Simulation summary

crystal & case & method & remark & result & expt. \\
\hline
Fd-3m SrPd2(111) on I-42d CuAlS2(103) & - & r2SCAN+rVV10 with HSE06 band edges & this method failed a lab check: a barrier's change between two metals on one substrate & electron barrier 1.86 eV; hole barrier 1.27 eV & - \\
In substituting for Ga at the Pd(001)/GaN(0001) interface & 1.42×10¹⁴ per cm² & HSE06 & the cell has a built-in field; an idealized interface; the same calculation in r2SCAN failed its lab check on Si and Ge & electron barrier 1.94 eV; hole barrier 1.25 eV & - \\
Ag(111)–ZnO(11$\bar{2}$0) interface & - & r2SCAN+rVV10 with HSE06 band edges & - & electron barrier 0.36 eV & Ag on ZnO: Schottky barrier for electrons 0.69 eV (single crystal, (0001) face, solvent-cleaned, air-exposed) \\
LaZn$_{5}$(10$\bar{1}$0) (P6/mmm)/XeF$_{2}$(101) (I4/mmm) Schottky contact & - & r2SCAN+rVV10 with HSE06 band edges & this method failed a lab check: a barrier's change between two metals on one substrate & electron barrier 0.48 eV; hole barrier 3.40 eV & - \\
CuAu(101)–polar orthorhombic hafnia-structured HfO$_{2}$(110) interface & - & r2SCAN+rVV10 with HSE06 band edges & - & electron barrier 3.09 eV & - \\
MoSi$_{2}$ on top of Si(111), with Te segregation & - & r2SCAN with HSE06 band edges & this method failed its lab check & electron barrier 0.49 eV; hole barrier 0.63 eV & - \\
DyH$_{2}$(111) (Fm$\bar{3}$m)/Zr$_{3}$GeO$_{8}$(101) (I$\bar{4}$2m) Schottky contact & - & r2SCAN+rVV10 with HSE06 band edges & this method failed a lab check: a barrier's change between two metals on one substrate; 4f levels left out & electron barrier 0.79 eV; hole barrier 4.92 eV & - \\
LaZn on top of AlN(0001) & - & r2SCAN with HSE06 band edges & this method failed its lab check & electron barrier 2.59 eV; hole barrier 3.02 eV & - \\